First-principles data

Compound & Symmetry & Case & Functional & Remark & Result \\
\hline
ZrCuGaGe & P4/nmm & neutral Cu-on-Zr antisite defect (Cu$_{Zr}$), 32 atoms per supercell, pure elements as reference & MACE-MPA-0 (machine-learned potential) & - & formation energy 2.84 eV \\
YIr2GaSi & P4/nmm & - & PET-OMat-S (machine-learned potential) & - & volume 17.4 Å³/atom \\
CaSnTeO$_{6}$ & P312 & - & r2SCAN & - & lattice constant a 5.287 Å; lattice constant c 5.011 Å; density 5.234 g/cm³; mean distance to the nearest neighbour 2.001 Å; mean distance from Te to its 6 nearest neighbours 1.933 Å \\
Sc$_{5}$ZrIn$_{4}$ & P4/mmm & (110) slab, film thickness 4.6 Å & r2SCAN & - & work function 3.69 eV \\
Cd$_{2}$HgSe$_{2}$Te & Cm & - & Stillinger-Weber (force field) & - & volume 29.8 Å³/atom \\
GaAlAsSb & Pmm2 & (010) surface, 18.8 Å film & rVV10 & - & electron affinity 4.19 eV \\
BaSrNiMoO$_{6}$ & F$\bar{4}$3m & Al-on-Ni substitution (Al$_{Ni}$), 1 out of 4 & PBEsol & doubtful: the moment doesn't fit the electron count, so bands are partly filled on this k-mesh & net spin moment of the cell 5.65 μB; largest spin moment on one atom 1.454 μB \\
ScCuSeS & Cm & - & vdW-DF2 & - & theoretical band gap 0.93 eV \\
MgZrSb & - & (100) surface slab, around 11 Å in thickness, indices relative to the ordered structure's axes, outermost Mg exchanged for Cd & PBEsol & - & mean distance to the nearest neighbour 2.929 Å; height between the outermost atoms 8.946 Å; distance from a replaced site to the nearest atom of the rest of the film 3.039 Å \\
Mg$_{2}$FeGa$_{3}$ & P6$_{3}$/mmc & - & LDA & - & density of states within about 0.4 eV of the Fermi level 0.576 states/eV per atom; spin polarisation near the Fermi level -16.42 %; largest spin moment on one atom 0.967 μB \\
Nb$_{2}$CuCS$_{2}$ & P3m1 & neutral interstitial S (S$_{i}$), calculated in a cell of 24 atoms & r2SCAN & - & density of states within about 0.4 eV of the Fermi level 0.245 states/eV per atom \\
Rh2CuAl & Fm-3m & - & r2SCAN & - & lattice constant a 5.919 Å; density 9.493 g/cm³; mean distance to the nearest neighbour 2.563 Å; shortest distance between two atoms 2.563 Å \\
CsPdCl$_{3}$ & Ibam & (010) slab, film thickness 13.6 Å & PBEsol & - & electron affinity 3.95 eV \\
Rh4NiZn & C2/m & (100) surface, 13.0 Å film & r2SCAN & - & surface energy 1.89 J/m2 \\
HfZrCSi & P4/mmm & (110) slab, film thickness 5.0 Å & MS-B86bl & doubtful: it includes the strain energy of another functional's geometry & surface energy 0.93 J/m2 \\
La$_{2}$YGaN & P4/mmm & neutral interstitial Y (Y$_{i}$), calculated in a cell of 30 atoms & LDA & - & density of states within about 0.4 eV of the Fermi level 0.518 states/eV per atom \\
MnRh$_{2}$TeO$_{8}$ & P2/m & neutral O vacancy defect (Vac$_{O}$) (next to 2 Rh and 1 Te), calculated in a cell of 24 atoms & HSE12s & - & net spin moment of the cell 6 μB; largest spin moment on one atom 2.951 μB \\
CsVP2S7 & C2 & neutral S-on-P antisite, 33-atom cell & PBEsol & doubtful & theoretical widest gap near the Fermi level 0.210 eV \\
LaZr$_{2}$CrN$_{4}$ & P2$_{1}$/m & neutral Cr vacancy defect (Vac$_{Cr}$), 32 atoms per supercell, pure elements as reference & MACE-MPA-0 (machine-learned potential) & - & formation energy 0.31 eV \\
Hf$_{2}$Fe$_{2}$Ir$_{4}$Co$_{3}$NiGa$_{4}$ & Fmm2 & - & BEEF-vdW & doubtful: it includes the strain energy of another functional's geometry & formation energy -0.42 eV/atom \\
1T-palladium diselenide & - & (11$\bar{2}$0) slab, film thickness 9.4 Å & PBEsol & - & surface energy 0.81 J/m2 \\
ScHfIrPd & F$\bar{4}$3m & (110) slab, film thickness 11.5 Å & HISS+SOC & - & theoretical band gap 0.00 eV \\
ScSbSeTe$_{2}$ & - & Bi-on-Se substitution (Bi$_{Se}$) in a sheet, 1 out of 4 & r²SCAN+rVV10 & - & substitution energy 2.80 eV \\
CsKNa$_{2}$Te$_{2}$ & C2/m & Pb-on-Na substitution (Pb$_{Na}$), 1 out of 8 & HSE06 & doubtful: it includes the strain energy of another functional's geometry & substitution energy 2.04 eV \\